Computed values

* gaseous MoH4, name: molybdenum tetrahydride: binary-encounter-Bethe (BEB) theory on G0W0 levels//ωB97X-D3(BJ) (remark: not checked against measurements) total electron-impact ionization cross section at 10 eV 0.0489 Å², total electron-impact ionization cross section at 12 eV 0.335 Å², total electron-impact ionization cross section at 15 eV 1.84 Å², total electron-impact ionization cross section at 20 eV 3.92 Å², total electron-impact ionization cross section at 30 eV 6.21 Å², total electron-impact ionization cross section at 50 eV 7.58 Å²
* RuSi in Pm-3m, cubic, in tension along [221], other stresses relaxed: r2SCAN σ_true (tension, ε = 1%) 2.17 GPa, σ_true (tension, ε = 2.5%) 5.60 GPa, σ_true (tension, ε = 5%) 10.8 GPa
* amorphous gallium zinc oxide with an atomic Ga:Zn ratio of 5:1, O atom (of a hydroxyl; neighbours Ga at 1.87 Å (which has 4 O), Ga at 2.19 Å (5 O); H at 0.972 Å; 0.97 Å from the defect) at interstitial H (charge +1; as a hydroxyl; nearest metals Ga at 2.3 Å, Ga at 2.8 Å, Ga at 2.9 Å, Zn at 2.9 Å and Ga at 3.1 Å): r2SCAN with half a core hole (remark: such values missed their lab check; a learned potential made the glass) O K-edge absorption onset shift relative to the same atom without the defect 1.58 eV, ΔE_centroid (O K-edge XAS, relative to the same atom without the defect) 1.11 eV
* beta-Ga2O3, Be_Ga–Hf_Ga, charge 0, on the Ga site with 6 O at 1.94 to 2.08 Å and the Ga site with 4 O at 1.84 to 1.87 Å, atom: O with 1 Be at 1.73 Å, 1 Ga at 1.97 Å and 1 Hf at 1.97 Å, 1.7 Å from the defect: HSE06 ΔSCF on r2SCAN geometries (remark: such values missed their lab check) ΔE_B(O 1s) relative to the same site in the perfect lattice -0.27 eV, O 1s XPS chemical shift vs. the mean of all oxygen sites in the defect-free crystal -0.50 eV
* 4H-SiC, Ta_Si defect, 4H polytype, charge -1, spin 1, on the quasi-cubic site of Si, about C3v symmetry, nucleus: Si with 4 C at 1.83 to 1.90 Å, 3.14 Å from the atom with the most spin, mean of 6 alike: PBEsol on HSE06 geometries (remark: the isotropic part lacks core polarization) isotropic hyperfine constant a(²⁹Si) -28.1 MHz, anisotropic ²⁹Si hyperfine constant b (A∥ = a + 2b) -0.99 MHz
* Zn(C2H5)Cl* dissociation into ZnCl* and C2H5* on Ir(111): optB88-vdW//rev-vdW-DF2 (remark: the same calculation in rev-vdW-DF2 missed its lab check; a bond is so stretched that an adsorbate may be little more than its pieces) activation barrier relative to the adsorbed reactant 0.38 eV
* hydroxylated (-111) surface of monoclinic HfO2 with 2.3 terminal and 2.3 bridging OH groups per nm², surface O atom (bonded to 3 Hf, and to Ge of the adsorbate; 1.4 Å below the adsorbate-free surface's top heavy atom) beside reacted GeCl4 (split into Cl3Ge (on Hf and O) and Cl (on Hf)), coverage 0.76 per nm²: HSE06 ΔSCF on r2SCAN+rVV10 geometries (remark: its lab check passed, but had no case like this; other products may be lower) BE(O 1s) relative to E_vac of the surface prior to adsorption (single-line experimental calibration) 535.74 eV, O 1s binding energy shift relative to the substrate peak 0.54 eV
* loss of one H atom from adsorbed H2O to the Mo(110) surface, leaving OH* and H*, at a (CH3)3CN precoverage of 2.9 per nm², 1.75 nm² cell: harmonic transition-state theory on r2SCAN+rVV10//rev-vdW-DF2 (remark: the same calculation in rev-vdW-DF2 missed its lab check on clean surfaces' barriers) log₁₀ of the forward rate constant k_f (s⁻¹) at 200 °C 10.7, log₁₀ of the forward rate constant k_f (s⁻¹) at 300 °C 11.0, log₁₀ of the forward rate constant k_f (s⁻¹) at 400 °C 11.2, log10 of the site-normalized backward rate constant in s⁻¹ at unit coverages, 300 °C -4.4
* hydroxylated α-Al2O3(0001) (15.3 bridging OH nm⁻²), reaction O-WF5* + H2O → O-WF4(OH)* + HF (co-reactant's ligand exchange; following O-H* + WF6 → O-WF5* + HF; the grafted W is bonded to one O of the surface), 1.37 nm² cell: HSE06-D3(BJ)//r2SCAN+rVV10 (remark: not checked against measurements; other bonds change too) reaction energy from separated reactants to separated products -0.07 eV, ΔE (separated reactants → adsorbed products, before desorption) -0.76 eV, energy required to desorb the gaseous product 0.69 eV
* clean (0001) surface of ruthenium, band of the symmetric C-H stretch of CH3 bonded to C (2 modes per cell) at the reacting site before the step ZnEt* → Zn* + Et* (earlier: ZnEt2 dissociates at its bond to Et), 1.0 nm² cell: r2SCAN+rVV10 mean bond distance of the stretching bonds 1.096 Å, bond-projected interatomic force constant in Cartesian coordinates 29.0 eV/Å²
* amorphous gallium zinc oxide with an atomic Ga:Zn ratio of 2:1, O atom (bonded to 2 Ga and 1 Zn; 2.88 Å from the defect) at an O vacancy (charge 0; the missing O was bonded to 2 Ga and 1 Zn; nearest metals Ga at 1.5 Å, Ga at 1.6 Å, Zn at 1.6 Å, Zn at 3.7 Å and Ga at 3.8 Å): r2SCAN (remark: not checked against measurements; a learned potential made the glass; with the core hole its sign may differ) initial-state O 1s core-level binding energy shift relative to the O average in the defect-free film 0.38 eV, initial-state chemical shift of the O 1s XPS binding energy from the same atom's defect-free value 0.04 eV
* second intermediate in the aqueous cleavage of the In-O bond of In(OH)2(H2O)-OSi(OH)3 (a cluster model of a silicate of In) by H2O2 (keeping its O-O bond), 3 further explicit waters, etchant at 1 mol/L, a path on which the metal first binds the new group; at this point: with the bond whole and a new group other than water on the metal: ωB97M-V/SMD//B3LYP-D4 Wiberg bond index (WBI) for the In-O bond to the departing group 0.40, central In atomic charge (IAO) 1.56 e, intrinsic atomic orbital (IAO) charge of the departing oxygen -1.06 e